DFT results

## OH-terminated m-HfO2(001) (7.6 bridging OH nm⁻²), O atom (bonded to C) of intact adsorbed CO, 0.95 nm⁻² coverage
r2SCAN ΔSCF on r2SCAN+rVV10 geometries results
remark: its lab check passed, but had no case like this; less sure, as electrons probably drifted into a level that the hole pulls down
binding energy Eb of the oxygen 1s level with respect to the vacuum level of the surface without adsorbates (calibrated to one measured line): 540.45 eV
O 1s binding energy shift relative to the substrate peak: 5.15 eV
final-state component of the O 1s CLS (referenced to the substrate line): 1.42 eV

## pristine am-Al2O3 surface, surface O atom (bonded to 2 Al, and to Si of the adsorbate; 0.2 Å above the adsorbate-free surface's top heavy atom) beside reacted SiMe3(NMe2) (split into C4H12NSi (on Al and O) and CH3 (on Al)), 0.90 nm⁻² coverage
HSE06 ΔSCF on r2SCAN+rVV10 geometries results
remark: its lab check passed, but had no case like this; one small patch, and a learned potential made the glass; other products may be lower
binding energy Eb of the oxygen 1s level with respect to the vacuum level of the surface without adsorbates (calibrated to one measured line): 537.54 eV
O 1s binding energy shift relative to the substrate peak: 0.72 eV

## pristine (010) facet of β-phase Ga2O3, surface O atom (bonded to Ga, and to C of the adsorbate; 0.4 Å above the adsorbate-free surface's top heavy atom) beside intact adsorbed hexafluoroacetylacetone (enol), 0.73 nm⁻² coverage
r2SCAN ΔSCF on r2SCAN+rVV10 geometries results
remark: its lab check passed, but had no case like this; the surface is metastable, as it has a lower form; at best metastable, as a reacted form is lower; a bond of the surface opens
binding energy Eb of the oxygen 1s level with respect to the vacuum level of the surface without adsorbates (calibrated to one measured line): 537.57 eV
O 1s binding energy shift relative to the substrate peak: 1.23 eV
O 1s core-level shift excluding final-state screening, relative to the same line of the substrate: 0.86 eV
final-state component of the O 1s CLS (referenced to the substrate line): 0.37 eV

## am-SiO2 with a surface F concentration of 4.1 at./nm², surface O atom (bonded to 2 Si, and to Hf of the adsorbate; 0.5 Å below the adsorbate-free surface's top heavy atom) beside intact adsorbed Hf(OMe)4, 0.69 nm⁻² coverage
r2SCAN ΔSCF on r2SCAN+rVV10 geometries results
remark: its lab check passed, but had no case like this; one small patch, and a learned potential made the glass; the surface is metastable, as it has a lower form; at best metastable, as a reacted form is lower
binding energy Eb of the oxygen 1s level with respect to the vacuum level of the surface without adsorbates (calibrated to one measured line): 538.52 eV
O 1s binding energy shift relative to the substrate peak: -0.28 eV
O 1s core-level shift excluding final-state screening, relative to the same line of the substrate: 0.01 eV
final-state component of the O 1s CLS (referenced to the substrate line): -0.29 eV